Calculated properties

1. SrPbV2O8 (P-3): PET-MAD-S 1.6+D3(BJ) (machine-learned potential) volume 15 Å³ per atom
2. Sn3S3Se2Te (P3m1): LDA (remark: doubtful: it includes the strain energy of another functional's geometry) formation energy -0.3 eV per atom
3. cubic Pt3Al, +2% (111) biaxial strain, out-of-plane dimension fixed: r2SCAN mean distance to the nearest neighbour 2.770 Å, shortest distance from Pt to its first shell of neighbours 2.770 Å, longest distance from Pt to its first shell of neighbours 2.806 Å
4. Ir4BSi (C2/m): MACE-MPA-0 (machine-learned potential) shear modulus (Hill average) 55.20 GPa, Young's modulus (Hill average) 154.0 GPa, Poisson's ratio (Hill average) 0.395, longitudinal speed of sound in a polycrystal 4.447 km/s, transverse speed of sound in a polycrystal 1.853 km/s, elastic Debye temperature 259.5 K
5. NdZnAl (P-62m): r2SCAN (remark: doubtful: it includes the strain energy of another functional's geometry) formation energy -0.4 eV per atom
6. thallium gallium telluride (I4/mcm): PBEsol shear modulus (Hill average) 16.47 GPa, Young's modulus (Hill average) 41.48 GPa, elastic constant C11 42.62 GPa, elastic constant C12 19.05 GPa, elastic constant C13 17.56 GPa, elastic constant C33 69.89 GPa
7. MgSnAs2O8 (C2/m), at the lattice parameters of MgSnP2O8: r2SCAN-L (remark: doubtful) hole mass (harmonic mean over directions) 1.765 m_e
8. WTa2S4Se2 (P3m1): MACE-MPA-0 (machine-learned potential) (remark: doubtful: it includes the strain energy of another functional's geometry) formation energy -0.9 eV per atom
9. TaSiGe (P3112): HSE03 calculated band gap 0.0 eV [observed: TaSiGe (phase not stated): band gap 0 eV (metallic, no gap)]
10. PbHgSe2 (P4/mmm): PET-OMat-S (machine-learned potential) (remark: without LO-TO splitting) highest zone-center phonon frequency 121 cm⁻¹
11. Ba4AsS3 (Pm-3m): r2SCAN volume 34 Å³ per atom
12. TiWAs2 (Pmc21): HSE06 density of states within about 0.2 eV of the Fermi level 0.269 states/eV per atom
13. CrMnAs (P4/nmm): LDA (remark: doubtful) net magnetic moment 0.5 μB per atom
14. CdHgZnTe3 (P3m1): r2SCAN volume 33 Å³ per atom
15. Ti2Te3 (R-3), -3% biaxial strain in the (10-10) plane: PET-OMat-S (machine-learned potential) volume 25 Å³ per atom
16. BaCa2Sn4 (Immm): PBEsol volume 32 Å³ per atom